[r2SCAN] tetragonal CoIn3 in P42/mnm: ΔH_f = 0.0 eV per atom
[r2SCAN] monoclinic MgGa2GeO6 in P21/c: bulk modulus K = 157 GPa
[HSE06+SOC] junction between In0.375Al0.125Ga0.5As0.375Sb0.625 and Al0.5Ga0.5As0.375Sb0.625, strained to InAs (001): conduction-band edge of Al0.5Ga0.5As0.375Sb0.625 above that of In0.375Al0.125Ga0.5As0.375Sb0.625 = 0.505 eV, valence-band edge of In0.375Al0.125Ga0.5As0.375Sb0.625 above that of Al0.5Ga0.5As0.375Sb0.625 = 0.0917 eV, theoretical E_g(In0.375Al0.125Ga0.5As0.375Sb0.625) = 0.498 eV, theoretical E_g(Al0.5Ga0.5As0.375Sb0.625) = 1.09 eV
[r2SCAN+rVV10 with HSE06 band edges] P-3m1 CaI2(0001) on P63mc BeO(10-10): valence-band edge of CaI2 above that of BeO = 1.43 eV, conduction-band edge of CaI2 above that of BeO = -3.88 eV
[r2SCAN+rVV10 with HSE06 band edges] BaZrO3(110)/Gd2Ti2O7(110) heterojunction (remark: 4f levels left out): valence-band edge of BaZrO3 above that of Gd2Ti2O7 = 0.240 eV, conduction-band edge of BaZrO3 above that of Gd2Ti2O7 = 0.428 eV
[r2SCAN+rVV10] CdZnTe2(100) [zincblende (110)]/Sb2Te3(0001) interface: work of separation = 0.201 J m⁻², smallest cross-interface atomic separation = 3.26 Å, interface dipole Δ = 0.161 eV
[r2SCAN+rVV10] Cmcm NbB(010) on Cmcm NiB(010): work of separation = 4.42 J m⁻², smallest cross-interface atomic separation = 2.07 Å, work function difference (NbB minus NiB) = -1.24 eV
[r2SCAN+rVV10 with HSE06 band edges] BaMgF4(010) covered by TiN(100), lattice match 2 (remark: this method failed a lab check: a barrier's change between two metals on one substrate): n-SBH = 1.84 eV, p-SBH = 7.63 eV